Calculated properties

## spinel Mg2GeO4
r²SCAN results
static k value: 8.0